Calculated properties

Within scalar-relativistic Hartree-Fock, an isolated pair of neutral Hf and Au atoms (lowest electronic state found, head-on collision, by centre-of-mass energy) (remark: not checked against measurements; lacks spin-orbit coupling, which matters here) is found to have a closest-approach distance at 1 eV of 2.118 angstrom, a closest-approach distance at 3 eV of 1.999 angstrom, a closest-approach distance at 10 eV of 1.768 angstrom, a closest-approach distance at 30 eV of 1.513 angstrom and a closest-approach distance at 100 eV of 1.236 angstrom.